Computed values

compound & system & method & remark & result \\
\hline
gaseous SnCl3 & name: tin trichloride & ωB97X-D3(BJ) & - & Hirshfeld charge on the Sn atom 0.51 e; Hirshfeld charge on each Cl atom -0.17 e; Hirshfeld spin population on the Sn atom 0.58; Hirshfeld spin population on each Cl atom 0.14 \\
amorphous Al2O3/amorphous Si3N4 heterostructure & N atom (bonded to 2 Si at 1.61 to 1.64 Å with an angle of 116°; 4.1 Å into the amorphous Si3N4 from the interface) in a stack & HSE06 ΔSCF & atoms' shifts narrowly missed their lab check; one small model of the interface & core-level N 1s binding-energy shift (relative to the mean line inside the amorphous Si3N4) -2.07 eV \\
TiO2(101) (anatase, clean surface) & C atom (in C3H9Si; bonded to 3 H and Si; one of 3 alike) of reacted SiMe3Cl (split into C3H9Si (on O) and Cl (on Ti)), surface coverage 0.86 nm⁻² & r2SCAN ΔSCF on r2SCAN+rVV10 geometries & its lab check passed, but had no case like this; other products may be lower & core-level C 1s binding energy (from the vacuum level of the adsorbate-free surface, calibrated to one measured line) 289.31 eV \\
Si(100)-(2×1), with one H on each dimer atom & reaction Si-H* + SiPh(OMe)3 → Si-SiPh(OMe)2* + MeOH (ligand exchange on a hydrogen-ended surface), 1.18 nm² cell & r2SCAN+rVV10 & not checked against measurements & adsorption energy before reaction (negative if bound) -0.51 eV; reaction energy (from the separated reactants to the separated products) 0.61 eV; reaction energy (from the separated reactants to the adsorbed products, before desorption) 0.27 eV; desorption energy of the gaseous product 0.34 eV \\
hexagonal wurtzite Al0.75Sc0.25N with a cation-site Mg fraction of 2.08% and an anion-site O fraction of 2.08% & zero stress, one Al35Sc12MgN47O SQS supercell, coherent switching path through the planar layered-hexagonal structure & DFT-PBEsol & the same calculation in r2SCAN+rVV10 missed its lab check; real films switch at far lower fields & intrinsic coercive field from the path's steepest slope (forward) 13.1 MV/cm; intrinsic coercive field from the path's steepest slope (backward) 12.9 MV/cm \\
clean MgO(100) surface & surface Mg atom (bonded to 4 O, and to F and C of the adsorbate; 0.1 Å above the adsorbate-free surface's top heavy atom) beside reacted CF2 (split into CO (with O from the slab, on Mg) and 2 × F (on Mg)), surface coverage 0.71 nm⁻² & r2SCAN on r2SCAN+rVV10 geometries & other products may be lower & Bader charge of Mg (ground state) 1.68 e; Bader charge of Mg (with the core hole, counting its charge) 2.28 e \\
amorphous Ga-Zn oxide (Ga:Zn = 5:1) & Zn atom (neighbours O at 2.02, 2.14, 2.19 and 2.29 Å; H at 1.64 Å; nearest metal Ga at 2.91 Å; 1.64 Å from the defect) at an O vacancy holding one H (charge -1; as H on metal; the missing O was bonded to 2 Ga and 1 Zn; nearest metals Ga at 1.2 Å, Ga at 1.8 Å, Zn at 2.5 Å, Ga at 3.3 Å and Ga at 3.3 Å) & LAK on r2SCAN geometries & such values missed their lab check; a learned potential made the glass; metals trap two of the electrons, and in HSE06 such forms are almost never as stable as charge +1 & quadrupole coupling C_Q of ⁶⁷Zn 29.4 MHz; field-gradient asymmetry η 0.11 \\
non-crystalline SiO2 with 4.1 surface OH groups per square nanometer & reaction Ru(PhEt)(Et-chd) → Ru(PhEt)* + Et-chd (with further changes of bonds; Ru(PhEt)(Et-chd) = (1-ethyl-1,4-cyclohexadiene)(ethylbenzene)ruthenium), 1.45 nm² surface unit cell, gas-phase pressure of 10 Pa & transition-state theory on rev-vdW-DF2//r2SCAN+rVV10 & this method missed its lab check on sticking probabilities; a higher saddle may lie on the way; a lower path may exist; one patch of a glass that a learned potential made; other bonds change too; the products lie above the transition state; the slab has a lower form & log10 of the reaction probability per collision (250 °C) -10.0 \\